DFT results

Within PBE, the (10-10) surface of K2PtF6 (P-3m1) (10.2 Å film) is found to have a surface energy of 0.18 J/m2. Iodine on the selenium site (I_Se) (site 5 of 5) in ordered Cd₀.₂Zn₀.₈Se (Cm) (1/15 substitution) was studied in optB88-vdW (remark: doubtful: the moment doesn't fit the electron count, so bands are partly filled on this k-mesh), where its net spin magnetization integrated over the cell equals 0.534 μB and its largest local magnetic moment (spin contribution) equals 0.045 μB.